With r²SCAN+U, we obtain for monoclinic cobalt(II) metavanadate an energy of formation of -2.12 eV/atom.
With r2SCAN meta-GGA, we obtain for SmNiZn₂ (space group Cmcm, #63) an energy of formation of -0.42 eV/atom.